Within PET-MAD-S 1.6 (machine-learned potential), CuAu-I ordered In0.5Ga0.5As (P-4m2, no. 115) (at 4.5 GPa) is found to have a volume per atom of 23.9 A^3/atom.